Simulation summary

compound; symmetry; functional; volume [Å³ per atom]
Rb2Na2TeSe; No. 74; DFT-PBEsol; 36.4